First-principles data

When an atom of iodine bound to the silicon-terminated (10-12) face of NbSi2 already covered with 7.8 fluorine atoms per square nanometer (cell cross-section 1.53 nm^2) is calculated with rev-vdW-DF2 (remark: the surface itself rearranges; the layer has a lower arrangement that the search missed), the minimum bond length from adsorbed-species iodine to surface silicon is 2.58 Å and the minimum bond length from adsorbed-species iodine to surface niobium is 3.01 Å.

We ran rev-vdW-DF2 on I* on Si-terminated tetragonal WSi2(112) pre-covered with 4.0 N(CH3)2 nm⁻² (cell cross-section 1.24 nm^2) and found that its minimum bond length from adsorbed-species iodine to surface silicon is 2.60 Å.

When an atom of iodine bound to the silicon-terminated (111) face of NiSi2 already covered with 8.7 chlorine atoms per square nanometer (cell cross-section 1.15 nm^2) is calculated with rev-vdW-DF2 (remark: the surface itself rearranges; the layer rearranges into a higher form than its reference, and a lower one may exist), the minimum bond length from adsorbed-species iodine to surface silicon is 2.47 Å.